First-principles data

crystal & space group & case & theory & remark & result \\
\hline
perovskite KNbO3 & - & (110) film at -2% biaxial strain, space group Amm2 & GGA-PBEsol & not checked against measurements & lowest optical phonon frequency ω(Γ) for the 20-atom cell with no LO-TO correction 80 cm⁻¹; maximum optical phonon frequency at Γ (20-atom cell, LO–TO splitting neglected) 912 cm⁻¹ \\
alpha-gallium nitride & - & Fe-Si pair (Fe$_{Ga}$–Si$_{Ga}$), charge +1, spin 5/2, about C1 symmetry, nucleus: Ga with 4 N at 1.94 to 1.96 Å, 3.2 Å from the atom with the most spin & PBEsol on HSE06 geometries & the sign means little, as η is near 1 & ⁶⁹Ga quadrupolar coupling constant C$_Q$ 3.55 MHz \\
borophosphosilicate glass (BPSG) with 3 B and 2 P atoms per 14 Si atoms (Si$_{28}$B$_6$P$_4$O$_{75}$ cell) & - & reaction Si-O + HCl → Si-Cl + H-O of one molecule with one Si-O bond, one scissile bond of 1.62 Å selected for a low-lying transition state, with 4 O around the target Si and 2 Si around the leaving O, whose other bond is at 137° to it & r2SCAN+rVV10 & the glass is a bond-switching model & zero-point energy correction to the pre-reaction complex energy (relative to the free gas and the empty glass) 0.06 eV; zero-point contribution to the energy of reaction (referenced to the isolated molecule and pristine glass) 0.14 eV \\
3C-silicon carbide & - & Cu-for-Si substitution, charge state -1, 2 unpaired electrons & GGA-PBEsol & rough, as its electronic state depends on the k-points & d_Cu–C (3 nearest C) 2.00 Å; d(Cu–C) for the 4th nearest C atom 2.01 Å \\
an extra Cl atom in amorphous TiSi & - & in one cell, at the most stable site, with nearby atoms Ti 2.35, Ti 2.39, Ti 2.49, Ti 2.53, Ti 2.67 Å away & r²SCAN & a most stable site has a host atom moved to another place, and a lower one may have been missed; a learned potential made the glass & wavenumber of the lowest of three localised chlorine modes in a rigid host 186 cm⁻¹; intermediate of the three vibrational eigenfrequencies of the Cl atom in a static host 239 cm⁻¹; highest of the three Cl vibrational frequencies with host atoms fixed 332 cm⁻¹ \\
zinc on the silicon site near the interface of a-SiO$_2$ on a-InGaZnO$_4$ & - & 0.5 Å into the amorphous SiO2 from interface 2, at a site bonded to 4 O, Fermi level at the VBM of amorphous InGaZnO4, against hcp Zn and Si & r²SCAN & one site in one model; includes a wider rearrangement of the stack; not converged with the cell's size; not checked against measurements & E$_f$ (q = -1) 7.77 eV; E$_f$ (q = -2) 8.37 eV \\
hydroxylated monoclinic ZrO2(-111), with 4.5 bridging OH per nm² & - & O atom (bonded to P, and to Zr of the surface) of intact adsorbed BuPO3H2, coverage 0.75 per nm² & PBEsol ΔSCF on r2SCAN+rVV10 geometries & not checked against measurements; at best metastable, as a reacted form is lower & core-level O 1s binding-energy shift (relative to O bonded to P in gaseous BuPO3H2) -0.80 eV \\
2H-WS2 (P63/mmc) with F on 6.25% of the S sites (2.3×10²¹ cm⁻³) & - & bulk layered crystal, periodic array of neutral dopants, at the undoped r2SCAN+rVV10 lattice, site symmetry m, no spin-orbit coupling & TASK on r2SCAN+rVV10 geometries & not checked against measurements; another form is close in energy, and other methods may prefer it; the conduction band edge is ill-defined & shift on doping of the fourth-lowest level into which the conduction band edge splits (majority spin) 0.211 eV; spectral weight of the fourth-lowest level into which the conduction band edge splits (majority spin) 24 % \\
dimolybdenum carbide & Pbcn & vacancy-mediated migration of Cr, Mo-site substitution plus Mo vacancy, a < c < b cell convention & r²SCAN & not checked against measurements & solute–vacancy binding enthalpy at 0 K (positive when the pair is bound) 0.16 eV \\
zinc-blende GaSb & F-43m & Na on Ga's site, charge -2, Na relaxed off the site, like an interstitial beside a vacancy & PBEsol (partly with r2SCAN force constants) + T-matrix & not checked against measurements; the defect's scattering is probably a little low; a charged defect's resonance can depend on the cell's size; from a small supercell, whose images affect the defect strongly; the host's gap nearly or wholly closes in this functional & f$_{res}$,min from the phonon scattering phase shifts, sharp or broad resonance 1.2 THz \\
diamond-cubic germanium & Fd-3m & In-N pair (In$_{Ge}$–N$_{Ge}$), at the measured lattice, charge -1, spin 1/2, about C3v symmetry, nucleus: In with 1 N at 2.32 Å and 3 Ge at 2.60 Å, part of the defect, 3.46 Å from the atom with the most spin & HSE & the cell is far too small for this state; sensitive to the k-mesh; rough, as it's sensitive to the k-mesh; the isotropic part lacks core polarization & ¹¹⁵In isotropic hyperfine constant -21.7 MHz; anisotropic ¹¹⁵In hyperfine interaction constant b (A∥ = a + 2b) 8.38 MHz \\
Al on Si's site near the interface of SiO2 on the polar faces of Al0.25Ga0.75N & - & 5.7 Å into the amorphous SiO2 from interface 2, the N face, (000-1), of Al0.25Ga0.75N against SiO2, at a site bonded to 4 O & HISS & one site in one model; includes a wider rearrangement of the stack; involves a charge at which the stack's own anions bond to each other; not converged with the cell's size; the same calculation in HSE06 missed its lab check & Fermi level position above the Al$_{0.25}$Ga$_{0.75}$N VBM where the stable charge state changes between +2 and 0 1.02 eV \\
rutile germanium dioxide & P4$_2$/mnm & interstitial Sb atom, at the lowest point of the migration energy curve & GGA-PBEsol & a rival form or path lies close; not checked against measurements & relaxation volume in charge state +3 with the Fermi level at the valence band maximum 32.7 Å³; relaxation volume for q = +3, E$_F$ at the CBM 57.4 Å³ \\
the aqueous cleavage of the Si-N bond of Si(NH2)2-NH in the ring Si(NH2)2NH(SiH2NH)3 (a cluster model of silicon nitride) by acid hydrolysis with H3O⁺ & - & 3 further explicit waters, etchant at 1 mol/L, associative path & ωB97M-V/C-PCM//B3LYP-D4 & this method missed its lab check; the change with temperature is unreliable; probably overstates the barrier, as another protonated group would leave first; ωB97M-V's Si-N barriers are far below those from measured etch rates & log10 of the reaction rate per bond in 1/s from the Eyring equation at 80 °C with 1 M etchant 3.4; log10 of the reaction rate per bond in 1/s from the Eyring equation at 160 °C with 1 M etchant 5.1 \\
N diffusion along the fcc-Cu (001) Σ5 twist grain boundary & - & - & RPBE & the same calculation in r2SCAN missed its lab check & excess energy of N on a substitutional site over the most favorable N configuration there 0.52 eV; relative energy of interstitial N, referenced to the most stable N state there 0.00 eV \\
a Ga dangling bond (backed by three N) with Ge in place of the Ga near the interface of SiO2 on the polar faces of GaN & - & 0.6 Å into the GaN from interface 1, the Ga face, (0001), of GaN against SiO2 & HSE & one site in one model; this method missed its lab check & Fermi level position above the GaN VBM where the stable charge state changes between +1 and 0 1.75 eV \\
rutile SnO2 & P42/mnm & Re on Sn's site, net spin 2 μB at charge +1 and 3 μB at charge 0 & HSE & such energies were too low in their lab check & vertical photoionization energy for electron emission from charge state 0 1.26 eV; photon energy of vertical emission on hole capture at charge 0, if radiative 1.60 eV \\
α-cristobalite SiO2(101) with 4.9 single silanols per nm² & - & reaction O-AlMe(OiPr)* + N2H4 → O-Al(OiPr)(NHNH2)* + CH4 (co-reactant's ligand exchange; following O-H* + AlMe2(OiPr) → O-AlMe(OiPr)* + CH4; the grafted Al is bonded to one O and one OH of the surface), 1.63 nm² cell & r2SCAN+rVV10 & - & vacuum-referenced highest occupied level of the reacted slab once any volatile product has desorbed -5.31 eV; slab LUMO energy relative to vacuum after the reaction step (any gaseous product removed) -1.25 eV; post-step minus pre-step surface dipole moment per cell (outward positive, any released gas excluded) 0.23 e Å \\
indium gallium oxide (amorphous, 1 In per 2 Ga) & - & O atom (neighbours Ga at 1.88 Å (which has 3 O), Ga at 1.96 Å (5 O), Ga at 2.13 Å (6 O), In at 2.30 Å (6 O); 3.51 Å from the defect) at an O vacancy holding one H (charge 0; as H on metal; the missing O was bonded to 1 In and 2 Ga; nearest metals Ga at 1.8 Å, Ga at 1.9 Å, In at 2.5 Å, In at 3.3 Å and Ga at 3.4 Å) & HSE06 on r2SCAN geometries & a learned potential made the glass; this form is never the stable one in HSE06 & s-orbital spin population in the atom's PAW sphere 0.006 electrons; atomic p spin population (PAW sphere) 0.045 electrons \\
heavily carbon-doped AlAs (F-43m, 1.4×10²¹ dopant atoms/cm³ on 6.25% of the aluminum sites) & - & neutral dopants in a periodic supercell, undoped r2SCAN lattice parameters, without SOC & r²SCAN & not checked against measurements & calculated undoped host band gap 1.807 eV \\
clean NiAl(110) surface & - & surface Al atom (bonded to 6 Ni and 2 Al, and to N of the adsorbate; 0.2 Å above the adsorbate-free surface's top heavy atom) beside intact adsorbed EtNH2, θ = 1.08 nm⁻² & r2SCAN+rVV10 & - & shortest Al–Ni bond 2.51 Å; longest Al-Ni bond distance 2.68 Å; interatomic distance between bonded Al atoms 2.88 Å; length of the Al-N bond to the adsorbed species 2.06 Å \\
sapphire (alumina) & - & C-Mg pair (C$_{Al}$–Mg$_{Al}$), charge +2, spin 1, about C1 symmetry, nucleus: O with 2 Al at 1.85 to 1.90 Å and 1 Mg at 1.97 Å, with the most spin & HSE & - & smallest-magnitude principal value of the ¹⁷O hyperfine tensor 35.4 MHz; intermediate-magnitude principal value of the ¹⁷O hyperfine tensor 38.4 MHz; oxygen-17 hyperfine interaction tensor eigenvalue farthest from zero -149 MHz; A$_{iso}$^core(¹⁷O) 52.5 MHz \\
MgO(111) hydroxylated to 13.1 bridging OH per nm² & - & band of the symmetric C-H stretch of CH3 bonded to N (one mode per cell) at the reacting site after the step O-H* + Hf(NMe2)4 → O-Hf(NMe2)3* + HNMe2, cell area 0.9 nm² & GGA-PBEsol & the product may have lower forms & average bond length for the stretching mode 1.114 Å \\
clean AlN(10-10) surface & - & C atom (in C6H18N3Ti; bonded to 3 H and N; C-N 1.46 Å) of the adsorbed product of the step Ti(NMe2)4 → Ti(NMe2)3* + NMe2*, θ = 1.08 nm⁻² & HSE06 ΔSCF on r2SCAN+rVV10 geometries & not checked against measurements; the product may have lower forms & C 1s core-level shift referenced to C with 3 H neighbours and one N neighbour in Ti(NMe2)4 vapour, averaged over 8 such atoms -0.60 eV \\
H(ads) on Mo$_3$Si(110) (Si termination, PF$_3$ precoverage 3.7 nm⁻²) & - & surface cell area 1.35 nm² & RPBE//rev-vdW-DF2 & the same calculation in rev-vdW-DF2 missed its lab check on clean surfaces & energy of formation from H$_2$(g) 0.01 eV; change in E$_{ads}$ with respect to the pristine surface (positive = less strongly bound) -0.06 eV \\
SiH$_2$(SiH$_3$)-SiH$_3$ + HO$_2$⁻ reaction in water (Si–Si bond oxidation, silicon cluster model) & - & +1 explicit H2O, [etchant] = 1 M, multi-step oxidation mechanism & B3LYP-D4/C-PCM & this method missed its lab check; with so few waters the barrier may be far off & Gibbs free energy at 25 °C of the upper point relative to the lower point (points taken from the ωB97M-V barrier) 43.4 kJ mol⁻¹ \\
the reaction CH3OH* + I* → CH3O* + HI* on Mo(111) & - & - & optB88-vdW//rev-vdW-DF2 & the same calculation in rev-vdW-DF2 missed its lab check; the top lies below the separated reactants or products & activation barrier from reactants adsorbed at infinite separation 1.30 eV \\
zinc-blende GaAs & F-43m & Pd on Ga's site, charge -1, spin 1, about C3v symmetry, nucleus: Ga with 4 As at 2.45 to 2.47 Å, 3.95 Å from the atom with the most spin, mean of 6 alike & r2SCAN on HSE06 geometries & the ground state is unsure; sensitive to the k-mesh & ∫(ρ↑ − ρ↓) dV over the atom's Voronoi cell 0.023 electrons \\
melt-quenched amorphous InGaZnO$_4$ (quench rate 270 K/ps) & - & In atom (with a share of the trapped electrons; neighbours O at 2.15, 2.22 and 2.33 Å; nearest metal Zn at 3.01 Å; 2.03 Å from the defect) at an O vacancy with one H 4.0 Å away (charge -1; as H on metal; the missing O was bonded to 2 In and 1 Ga; the metals nearest to the vacant site are Zn at 1.7 Å, In at 2.0 Å, In at 2.5 Å, Zn at 3.0 Å and Ga at 3.5 Å) & r²SCAN & not checked against measurements; a learned potential made the glass; it may ionize in a larger cell; metals trap two of the electrons, and in HSE06 such forms are almost never as stable as charge +1; without the cell's charged background, about 0.2 eV higher per unit of positive charge; with the core hole its sign may differ & initial-state contribution to the In 1s binding energy shift from the average over In atoms in the defect-free film -0.03 eV; initial-state indium 1s core-electron binding energy minus that of the same atom without the defect -0.60 eV \\
reaction Ru(cyclo[CH2CHCHCHCHCH])* → Ru* + cyclo[CH2CHCHCHCHCH]* on Ru(0001) precovered with 3.9 CO per nm² & - & surface cell area 1.02 nm² & optB88-vdW//rev-vdW-DF2 & the same calculation in rev-vdW-DF2 missed its lab check on clean surfaces' barriers; DFT didn't follow the whole path & forward barrier E$_a$,fwd, referenced to the adsorbed reactant 0.94 eV; activation energy of the reverse reaction from the separately adsorbed products 1.26 eV \\
α-In$_2$Se$_3$-type single layer of GaInS$_2$Se whose five atomic planes run S, Ga, Se, In, S from the bottom up & - & polar form: fourfold metal down, structure: reversed, fourfold metal up, lattice of the polar form & GGA-PBEsol & not checked against measurements & VBM relative to the vacuum level above -5.338 eV; CBM vs. vacuum (top surface) -4.336 eV \\
polar orthorhombic HfO$_2$ (space group Pca2_1) with 6.25% of the cations replaced by Ba and 12.5% by Ta & - & no applied stress, Hf$_{26}$Ta$_4$Ba$_2$O$_{64}$ quasirandom supercell (one configuration), homogeneous reversal via polar-spacer layer interchange & r2SCAN+rVV10 & this method missed its lab check; real films switch at far lower fields & intrinsic coercive field for forward switching, from the steepest slope of the energy path 10.7 MV/cm; backward intrinsic coercive field (maximum-slope estimate from the switching path) 8.4 MV/cm \\